Simulation summary

Cu2O (Fd-3m) was studied in DFT-r2SCAN, where its average LO phonon energy equals 59 meV. Within DFT-r2SCAN, GaAl3N4 (Pm) is found to have a square root of the per-axis mean-square displacement (MSD) of Ga at 298 K of 0.056 Å, a square root of the per-axis mean-square displacement (MSD) of Al at 298 K of 0.056 Å and a square root of the per-axis mean-square displacement (MSD) of N at 298 K of 0.059 Å.